P2SeO7 [Pa-3, cubic] / DFT-r2SCAN / average electron effective mass: 1.50 m0
K2Na(O2)2 [Ibam, orthorhombic] / DFT-r2SCAN / magnetic polarization J: 0.11 T / spin polarization ratio at the Fermi level: -100 %
C24H16F4N2O4 [P-1] / r2SCAN+rVV10 shifted to the HSE06 gap / long-wavelength limit of the optical refractive index n∞: 1.79 / clamped-ion dielectric permittivity ε(∞): 3.19 / index of refraction n for 589 nm light: 1.84 / Δn (long-wavelength limit): 0.489 / Δn(589 nm): 0.553 / Abbe no.: 20
La4Y3ScTe8 [R-3m, rhombohedral] / r2SCAN+rVV10 / spectral position of the reflectivity minimum: 480 nm / reflectance at the dip: 11 %
Nb2IrAl3 [P63/mmc, hexagonal] / DFT-r2SCAN / bulk modulus B: 186 GPa
ScWB4 [P6/mmm] / DFT-r2SCAN / single-crystal elastic constant C11: 605 GPa / single-crystal elastic constant C12: 99.4 GPa / single-crystal elastic constant C13: 133 GPa / single-crystal elastic constant C33: 439 GPa / single-crystal elastic constant C44: 225 GPa
Y2CoRh [P4/mmm, tetragonal] / DFT-r2SCAN / enthalpy of formation: -0.50 eV/atom
orthorhombic WO2 / r2SCAN+U shifted to the HSE06 gap / long-wavelength limit of the optical refractive index n∞: 3.02 / clamped-ion dielectric permittivity ε(∞): 9.10 / index of refraction n for 589 nm light: 3.73 / Δn (long-wavelength limit): 0.777 / Δn(589 nm): 1.328 / threshold energy for direct absorption of 1 per micrometer: 1.89 eV